Task: estimate the optB88-vdW//rev-vdW-DF2 result for atomic oxygen adsorbed on molybdenum (110) with oxygen preadsorbed at 9.1 atoms/nm² (1.75 nm² cell) (remark: the same calculation in rev-vdW-DF2 missed its lab check on clean surfaces).
Answer: E_f (vs. H2O(g), H2(g)) -1.37 eV

Q: What does optB88-vdW//rev-vdW-DF2 give for the SiCl2CH3 adsorbate on Cu(111) (remark: the same calculation in rev-vdW-DF2 missed its lab check)?
A: The ΔE_form (ref. CH4(g), SiH4(g), HCl(g), H2(g)) is -2.26 eV.

Q: What does r²SCAN give for fluorine interstitial in a-InGaZnO4 (at a site where it rests at charge -1 as a fluoride ion, with F bonded to In at 2.12 Å, Zn at 2.23 Å, In at 2.28 Å, Fermi level at the conduction band minimum, against ½F2) (remark: a learned potential made the glass; not checked against measurements; one site in one model; includes a lasting rearrangement of the glass)?
A: The charged-state formation energy (q = -1) is -3.26 eV.

Q: What does rev-vdW-DF2 give for the C(CHCH)CHCHCHCHCH ring adsorbed on Ru(0001) (remark: this method missed its lab check)?
A: The E_f (vs. CH4(g), H2(g)) is 5.54 eV.

Task: estimate the r²SCAN+rVV10//rev-vdW-DF2 result for Ir(CH3CH(CH2)CH3)(CO)3 adsorbed on Al/Ir-terminated IrAl(110) (remark: the same calculation in rev-vdW-DF2 missed its lab check).
Answer: E_form using solid Ir and CH4, H2O and H2 gases as references 6.57 eV

Task: estimate the optB88-vdW//rev-vdW-DF2 result for SiHN(CH3)2 adsorbed on Mo/Si-terminated tetragonal MoSi2(110) (remark: the same calculation in rev-vdW-DF2 missed its lab check).
Answer: ΔE_form (ref. CH4(g), NH3(g), SiH4(g), H2(g)) 0.26 eV

Task: estimate the r²SCAN result for interstitial-type H defect near the interface of a monoclinic HfO2(001) layer on non-crystalline SiO2 (1.5 Å into the amorphous SiO2 from interface 1, bonded to 1 O at charge +1, bonded to 1 Si at charge -1, Fermi level at the VBM of monoclinic HfO2, against H2 molecules) (remark: one site in one model; not checked against measurements).
Answer: ΔH_f (q = +1) -2.65 eV and ΔH_f (q = -1) 3.93 eV

Q: What does RPBE//rev-vdW-DF2 give for IrH(CO)3 adsorbed on Ir(111) (remark: the same calculation in rev-vdW-DF2 missed its lab check)?
A: The E_form using solid Ir and CH4, H2O and H2 gases as references is 4.35 eV.